{"compound": "Cs2SrCdCl6", "space_group": "Fm-3m", "method": "r²SCAN+D4", "remark": "doubtful", "directionally averaged hole effective mass (harmonic mean) [m_0]": 1.850}
{"compound": "Cu2HgO4", "space_group": "I41/amd", "method": "PBEsol", "directionally averaged hole effective mass (harmonic mean) [m_0]": 1.432, "Voigt–Reuss–Hill shear modulus [GPa]": 15.78, "VRH Young's modulus [GPa]": 43.54, "elastic stiffness constant C11 [GPa]": 158.8, "elastic stiffness constant C12 [GPa]": 38.81}
{"compound": "Cs2Rb2AuI3", "space_group": "Cmmm", "method": "WC", "remark": "doubtful", "directionally averaged hole effective mass (harmonic mean) [m_0]": 1.364}
{"compound": "Ca2AgGaTe4", "space_group": "I-42m", "method": "r2SCAN", "directionally averaged hole effective mass (harmonic mean) [m_0]": 2.370}